When a (100)-oriented surface of LaIr2Al2 (#129) (thickness t = 6.4 Å) is calculated with MS-B86bl, the density of states N(E) averaged over approximately EF ± 0.2 eV is 0.603 states/eV per atom.
We ran GGA-PBEsol on a (10-11)-oriented surface of KRuO3 (#166) (thickness t = 8.9 Å) and found that its density of states N(E) averaged over approximately EF ± 0.2 eV is 0.568 states/eV per atom.
When a (11-20)-oriented surface of CoAg2Cu (#160) (thickness t = 5.4 Å) is calculated with HSE06 hybrid DFT (remark: doubtful), the density of states N(E) averaged over approximately EF ± 0.2 eV is 0.341 states/eV per atom and the degree of spin polarisation around EF is -15.59 %.
When a (100)-oriented surface of perovskite GdVO3 (thickness t = 8.4 Å) is calculated with GGA-PBEsol (remark: not the ground state), the density of states N(E) averaged over approximately EF ± 0.2 eV is 0.814 states/eV per atom, the degree of spin polarisation around EF is 26.79 % and the largest local magnetic moment (spin contribution) is 6.890 Bohr magnetons.
When a (10-10)-oriented surface of HfN (hafnium mononitride) (#194) (thickness t = 8.1 Å) is calculated with vdW-DF-cx, the density of states N(E) averaged over approximately EF ± 0.2 eV is 0.330 states/eV per atom.
We ran BEEF-vdW on a (001)-oriented surface of YCo4Sn2Ge4 (#121) (thickness t = 12.5 Å) (remark: doubtful: the average over energy may be far from the value at the Fermi level itself, and can even change the other way) and found that its density of states N(E) averaged over approximately EF ± 0.2 eV is 0.633 states/eV per atom.
We ran HSE06 hybrid DFT on a (100)-oriented surface of TiTa2Si2 (#127) (thickness t = 13.2 Å) and found that its density of states N(E) averaged over approximately EF ± 0.2 eV is 0.410 states/eV per atom.
We ran GGA-PBEsol on a (001)-oriented surface of BaIrIn2 (#63) (thickness t = 4.0 Å) and found that its density of states N(E) averaged over approximately EF ± 0.2 eV is 1.004 states/eV per atom.
When the (001) surface of CrB4 (Pnnm) (5.7 Å film) is calculated with BEEF-vdW, the density of states N(E) averaged over approximately EF ± 0.2 eV is 0.506 states/eV per atom.
When a (100)-oriented surface of Ti5InBi2 (#140) (thickness t = 10.6 Å) is calculated with r²SCAN+SOC, the density of states N(E) averaged over approximately EF ± 0.2 eV is 1.047 states/eV per atom.
We ran HSE06 hybrid DFT on a (110) film of AgIn5 (about 9 Å thick, with Zn for the outermost In) (remark: doubtful) and found that its density of states N(E) averaged over approximately EF ± 0.2 eV is 0.310 states/eV per atom.
We ran GGA-PBEsol on a (110)-oriented surface of MnFe2Ge (#225) (thickness t = 6.0 Å) (remark: doubtful) and found that its density of states N(E) averaged over approximately EF ± 0.2 eV is 1.288 states/eV per atom, its degree of spin polarisation around EF is 52.51 % and its largest local magnetic moment (spin contribution) is 2.891 Bohr magnetons.
When a (100)-oriented surface of Sc2AgGa2 (#127) (thickness t = 10.1 Å) is calculated with HSE06 hybrid DFT, the density of states N(E) averaged over approximately EF ± 0.2 eV is 0.611 states/eV per atom.
When Hf2ZnIn (#123) is calculated with MS-PBEl, the density of states N(E) averaged over approximately EF ± 0.2 eV is 0.839 states/eV per atom.
We ran GGA-PBEsol on La2AgSn2 (#127) and found that its density of states N(E) averaged over approximately EF ± 0.2 eV is 0.649 states/eV per atom, its G_VRH is 28.27 GPa, its Young's modulus (Voigt–Reuss–Hill average) is 73.73 GPa, its c11 is 72.34 GPa, its c12 is 50.47 GPa and its c13 is 55.80 GPa.
We ran DFT-LDA on MnAu2Ga (#225) and found that its density of states N(E) averaged over approximately EF ± 0.2 eV is 0.406 states/eV per atom, its mean Fermi velocity ⟨vF⟩ is 7.609 10⁵ m/s, its degree of spin polarisation around EF is -16.15 % and its largest local magnetic moment (spin contribution) is 3.630 Bohr magnetons.